compound; symmetry; system; method; result
Y2ScTiGe2; Cmcm; -; DFT (r2SCAN); "mass density 5.17 g cm⁻³; E_hull (compound itself excluded from the hull) 9 meV per atom; cohesive energy per atom 4.94 eV/atom; N(EF) 0.47 per eV per atom"
In4NiSr; No. 63; -; DFT (r2SCAN); B0 56 GPa
Ni2CoB; No. 62; (011) surface plane; DFT (r2SCAN); surface energy γ 2.42 J/m²
LiCuAl2O4; P-3m1; -; DFT (r2SCAN); "mass density 4.38 g cm⁻³; E_hull (compound itself excluded from the hull) 2 meV per atom; cohesive energy per atom 5.63 eV/atom"
WY3O7; No. 63; (011) surface plane; r2SCAN+U; "adsorption energy of H2O at a cation site -1.03 eV; adsorption energy of NH3 at a cation site -0.96 eV; H2O adsorption energy minus NH3 adsorption energy on a metal/metalloid cation -0.07 eV"
Ta3C; No. 194; (10-12) surface plane; DFT (r2SCAN); surface energy γ 2.64 J/m²
V3O; C2/m; (201) surface; DFT (r2SCAN); work function 3.68 eV
ZnLiNaGeO4; No. 82; (110) surface plane; r2SCAN+rVV10; ionization energy 5.34 eV
Sn5In2Ni9Rb2; No. 164; -; r2SCAN+rVV10; volume 19.2 Å³/atom
FeB3; No. 187; -; DFT (r2SCAN); volume 7.4 Å³/atom
Zr2Ge3; No. 63; spin-unpolarized; DFT (r2SCAN); theoretical energy gap 0.00 eV
Ta2FeCu3Cs6Se4S8; No. 70; -; DFT (r2SCAN); "shear modulus of elasticity 7 GPa; Young's modulus of elasticity 19 GPa"